Computed values

At the rev-vdW-DF2 level, hexagonal Re2Se3Te [P-6m2] shows a net magnetic moment μ of 0.11 Bohr magnetons per atom. At the TPSS level, Co$_{3}$GeSi$_{2}$Ti$_{3}$ [P$\bar{6}$, #174] (-1.5% [0001] uniaxial strain) shows a N(E) within ~0.2 eV of E$_{F}$ of 0.813 states/eV per atom. At the HSE06 hybrid DFT level, CuKS$_{3}$U [Cmcm, #63] (remark: doubtful) shows a calculated band gap E$_{g}$ of 2.16 eV. According to r2SCAN meta-GGA, Sr2CaCoS6 [P21/c] (spins alternating (001) planes) has a net magnetic moment μ of 0.00 Bohr magnetons per atom.